Simulation summary

HSE06 hybrid DFT predicts that C at the O position neighboring Si at the Hf position (C(O)–Si(Hf)) in monoclinic HfO2 (P2_1/c) (charge -1, spin 1/2, on the O site with 4 Hf at a mean 2.20 Å, about C1 symmetry, nucleus: Hf with 6 O at 2.02 to 2.31 Å and 1 C at 2.33 Å, 2.33 Å from the atom with the most spin) (remark: this charge is never the stable one; the isotropic part lacks core polarization) has a ¹⁷⁷Hf HFC principal value Aii (lowest in magnitude) of 3.44 MHz, a ¹⁷⁷Hf principal hyperfine coupling constant (middle by magnitude) of 4.80 MHz and a largest-magnitude principal value of the ¹⁷⁷Hf hyperfine tensor of 12.1 MHz.